Simulation summary

Task: estimate the r²SCAN result for rhombohedral K4CrPtF12 in R-3m (remark: doubtful).
Answer: DOS within ~0.4 eV of EF 0.219 states/eV per atom and electron spin polarization in an energy window around EF 85.07 %